Simulation summary

melt-quenched amorphous AsSbSe (atomic ratio As:Sb:Se = 35:24:41) by r2SCAN with HSE06's shift (remark: a learned potential made the glass) -> refractive index n at λ = 1550 nm 3.431
melt-quenched amorphous GeSbTeSe (atomic ratio Ge:Sb:Te:Se = 9:17:10:64) by r2SCAN with HSE06's shift (remark: a learned potential made the glass) -> refractive index n at λ = 1550 nm 3.104